DFT results

When one H2 molecule on free-standing graphene with a six-atom hole (one ring) (in its physisorption well) is calculated with rev-vdW-DF2 on r²SCAN+rVV10 geometries (remark: the molecule can also react with the sheet), the size of the largest atomic moment that opposes the main one (in its PAW sphere) is 0.51 μB and the size of the largest atomic moment (in its PAW sphere) is 0.51 μB. When one Ne atom on free-standing graphene with a six-atom hole (one ring) (at the transition state for passing through) is calculated with HSE06-D3(BJ) on r²SCAN+rVV10 geometries, the size of the largest atomic moment that opposes the main one (in its PAW sphere) is 0.59 μB and the size of the largest atomic moment (in its PAW sphere) is 0.59 μB.